DFT results

Within optB88-vdW//rev-vdW-DF2, atomic O adsorbed on Si/Ti-terminated C54-TiSi2(131) (axes a < b < c) (remark: the same calculation in rev-vdW-DF2 missed its lab check) is found to have a formation energy (against H2O(g) and H2(g)) of -2.02 eV.